Task: estimate the PET-OMat-S (machine-learned potential) result for In3Ga3Al2P8 (#5).
Answer: Hill-averaged shear modulus GH 40.30 GPa, E_Hill 101.6 GPa, maximum phonon frequency at Γ (simulation cell) 424.0 cm-1 and formation energy referenced to the Pmm2 phases of Ga3AlP4 and In3AlP4 6.589 meV/atom

Q: What does DFT (r2SCAN) give for ZnO (zinc oxide) (#216)?
A: The Hill-averaged shear modulus GH is 41.09 GPa, the E_Hill is 113.0 GPa, the elastic stiffness coefficient c11 is 176.2 GPa, the elastic stiffness coefficient c12 is 136.9 GPa and the elastic stiffness coefficient c44 is 67.02 GPa.
When ZnO (P63mc) is measured, the shear modulus is 47 GPa and the Young's modulus is 119 GPa (ceramic, 298 K, 0.5% porosity).

Q: What does PET-MAD-S 1.6 (machine-learned potential) give for Mg2Cd4Te5S (#8)?
A: The Hill-averaged shear modulus GH is 14.61 GPa, the E_Hill is 39.05 GPa, the maximum phonon frequency at Γ (simulation cell) is 308.7 cm-1, the formation energy referenced to the Imm2 phases of MgCd2S3 and MgCd2Te3 is 9.057 meV/atom, the VRH Poisson's ratio is 0.337 and the polycrystalline longitudinal sound velocity is 3.461 km s⁻¹.

Task: estimate the DFT (PBEsol) result for ZrTiGe2O8 (Immm).
Answer: Hill-averaged shear modulus GH 112.3 GPa, E_Hill 287.9 GPa and formation energy referenced to the Cmmm phases of TiGeO4 and ZrGeO4 5.720 meV/atom

Task: estimate the EAM (force field) result for L12 AgAu3.
Answer: Hill-averaged shear modulus GH 32.22 GPa, E_Hill 90.43 GPa and ΔH_mix from the Fm-3m end members Au and Ag -3.975 meV/atom

Q: What does PET-MAD-S 1.6 (machine-learned potential) give for TaNbAsP (#44)?
A: The Hill-averaged shear modulus GH is 98.70 GPa and the E_Hill is 247.3 GPa.

Task: estimate the GFN1-xTB (tight binding) result for AlIn3N4 (#215).
Answer: Hill-averaged shear modulus GH 34.03 GPa, E_Hill 89.45 GPa, elastic stiffness coefficient c11 113.1 GPa, elastic stiffness coefficient c12 63.88 GPa, elastic stiffness coefficient c44 42.30 GPa and VRH Poisson's ratio 0.314

Task: estimate the MACE-MPA-0 (machine-learned potential) result for Mg2SiGeO6 (#8).
Answer: Hill-averaged shear modulus GH 71.94 GPa, E_Hill 179.6 GPa, maximum phonon frequency at Γ (simulation cell) 967.3 cm-1, formation energy referenced to the C2/m phases of MgGeO3 and MgSiO3 8.315 meV/atom, VRH Poisson's ratio 0.248 and polycrystalline longitudinal sound velocity 7.584 km s⁻¹

Task: estimate the PET-OMat-S (machine-learned potential) result for AgLiSe (F-43m).
Answer: Hill-averaged shear modulus GH 9.65 GPa, E_Hill 27.13 GPa, elastic stiffness coefficient c11 57.83 GPa, elastic stiffness coefficient c12 42.88 GPa and elastic stiffness coefficient c44 11.45 GPa

Q: What does EAM (force field) give for Ag (silver) (#225)?
A: The Hill-averaged shear modulus GH is 29.87 GPa, the E_Hill is 81.79 GPa, the elastic stiffness coefficient c11 is 124.8 GPa, the elastic stiffness coefficient c12 is 93.83 GPa and the elastic stiffness coefficient c44 is 46.29 GPa.
When it is measured, the shear modulus is 29 GPa (polycrystal, cast block, average over directions, torsion), the Young's modulus is 83 GPa (fcc), the C11 is 120 GPa (fcc, single crystal, 298 K), the C12 is 93.4 GPa (fcc, 298 K) and the C44 is 45.4 GPa (cubic, 298 K).

Q: What does MACE-MPA-0 (machine-learned potential) give for KLi3Nb4O12 (#146)?
A: The Hill-averaged shear modulus GH is 33.58 GPa, the E_Hill is 88.00 GPa, the maximum phonon frequency at Γ (simulation cell) is 877.7 cm-1, the formation energy referenced to the R3c phases of LiNbO3 and KNbO3 is 42.93 meV/atom, the VRH Poisson's ratio is 0.310 and the polycrystalline longitudinal sound velocity is 5.328 km s⁻¹.

Task: estimate the PET-MAD-S 1.6+D3(BJ) (machine-learned potential) result for In3Ga3Se4Te2 (#8).
Answer: Hill-averaged shear modulus GH 16.28 GPa, E_Hill 40.92 GPa and VRH Poisson's ratio 0.257

Task: estimate the DFT (PBE) result for AgBiO2 (#166).
Answer: Hill-averaged shear modulus GH 19.72 GPa, E_Hill 55.00 GPa, elastic stiffness coefficient c11 114.3 GPa, elastic stiffness coefficient c12 53.79 GPa, elastic stiffness coefficient c13 75.36 GPa and elastic stiffness coefficient c33 180.2 GPa

Task: estimate the DFT (PBEsol) result for In2GaAlSb3As (Pmm2) (remark: doubtful).
Answer: Hill-averaged shear modulus GH 24.81 GPa, E_Hill 63.82 GPa, VRH Poisson's ratio 0.286, Vickers hardness (empirical model) 3.747 GPa, polycrystalline longitudinal sound velocity 3.959 km s⁻¹ and speed of sound (shear waves, polycrystal) 2.168 km s⁻¹

Task: estimate the MACE-MPA-0 (machine-learned potential) result for InGa3PSb3 (Pm).
Answer: Hill-averaged shear modulus GH 23.97 GPa, E_Hill 61.80 GPa, maximum phonon frequency at Γ (simulation cell) 303.8 cm-1, formation energy referenced to the Amm2 phases of Ga4PSb3 and In4PSb3 10.77 meV/atom, VRH Poisson's ratio 0.289 and Vickers hardness (empirical model) 3.620 GPa

Task: estimate the DFT (PBE) result for CuAu-ordered Ga2PAs (#115).
Answer: Hill-averaged shear modulus GH 45.74 GPa, E_Hill 112.2 GPa, elastic stiffness coefficient c11 137.3 GPa, elastic stiffness coefficient c12 21.61 GPa, elastic stiffness coefficient c13 46.73 GPa and elastic stiffness coefficient c33 112.1 GPa

Task: estimate the Stillinger-Weber (force field) result for Cd3ZnTe3Se (Amm2).
Answer: Hill-averaged shear modulus GH 22.22 GPa, E_Hill 57.63 GPa, maximum phonon frequency at Γ (simulation cell) 262.4 cm-1, formation energy referenced to the Amm2 phases of Cd3ZnTe4 and Cd3ZnSe4 -5.641 meV/atom, VRH Poisson's ratio 0.297 and polycrystalline longitudinal sound velocity 3.639 km s⁻¹

Task: estimate the PET-OMAD-S (machine-learned potential) result for InGaSb2 (#156).
Answer: Hill-averaged shear modulus GH 21.16 GPa, E_Hill 54.67 GPa, elastic stiffness coefficient c11 71.48 GPa, elastic stiffness coefficient c12 31.98 GPa, elastic stiffness coefficient c13 24.27 GPa and elastic stiffness coefficient c33 89.92 GPa

Task: estimate the PET-MAD-S 1.6+D3(BJ) (machine-learned potential) result for SnPtS2Se2 (#12).
Answer: Hill-averaged shear modulus GH 24.85 GPa, E_Hill 62.17 GPa and VRH Poisson's ratio 0.251

Q: What does SevenNet-l3i5 (machine-learned potential) give for CoNiGeSi (#11)?
A: The Hill-averaged shear modulus GH is 43.37 GPa and the E_Hill is 119.8 GPa.

Task: estimate the PET-OMat-S (machine-learned potential) result for rhombohedral BiAlO3 (R3c).
Answer: Hill-averaged shear modulus GH 68.44 GPa, E_Hill 173.9 GPa, elastic stiffness coefficient c11 286.1 GPa, elastic stiffness coefficient c12 110.6 GPa, elastic stiffness coefficient c13 40.49 GPa and elastic stiffness coefficient c33 212.7 GPa

Task: estimate the MACE-MPA-0 (machine-learned potential) result for Pd2NiIr5Si8 (#8).
Answer: Hill-averaged shear modulus GH 83.88 GPa, E_Hill 218.4 GPa, maximum phonon frequency at Γ (simulation cell) 415.0 cm-1 and formation energy referenced to the Pm phases of PdNi3Si4 and PdIr3Si4 -9.102 meV/atom

Task: estimate the MACE-MPA-0 (machine-learned potential) result for Nb2RuWO8 (P-1).
Answer: Hill-averaged shear modulus GH 75.60 GPa, E_Hill 204.6 GPa, maximum phonon frequency at Γ (simulation cell) 597.3 cm-1, VRH Poisson's ratio 0.353, polycrystalline longitudinal sound velocity 6.635 km s⁻¹ and speed of sound (shear waves, polycrystal) 3.164 km s⁻¹

Q: What does MACE-MPA-0 (machine-learned potential) give for Li4GeSiS6 (#8)?
A: The Hill-averaged shear modulus GH is 16.17 GPa, the E_Hill is 41.71 GPa, the VRH Poisson's ratio is 0.290, the polycrystalline longitudinal sound velocity is 5.011 km s⁻¹, the speed of sound (shear waves, polycrystal) is 2.726 km s⁻¹ and the Debye characteristic temperature from elastic data is 331.3 K.